* pristine Mo(110), surface Mo atom (bonded to 2 H and 10 Mo; 0.1 Å above the adsorbate-free surface's top heavy atom) beside intact adsorbed H2, surface concentration Γ = 0.89 nm⁻²: RPBE ΔSCF on r2SCAN+rVV10 geometries (remark: at best metastable, as a reacted form is lower) Fermi-referenced Mo 3d5/2 XPS binding energy calibrated to a single measured peak 227.56 eV, Mo 3d5/2 CLS relative to the substrate component -0.34 eV